Simulation summary

the tetragonal CuAuPt4 (110) surface [P4/mmm] (5.9 Å thin film) was studied in r2SCAN, where its average nearest-neighbour interatomic distance equals 2.675 angstrom, its film thickness measured between the outermost atomic centers equals 4.331 angstrom and its shortest interatomic distance equals 2.586 angstrom.